Simulation summary

1. Cs$_{10}$NbAsS$_8$Cl$_4$(100) surface [Imm2]: r²SCAN γ$_{surf}$ 0.23 J m-2
2. nickeline (NiAs) [P63/mmc], (10-11) surface, no spin: GGA-PBEsol γ$_{surf}$ 0.98 J m-2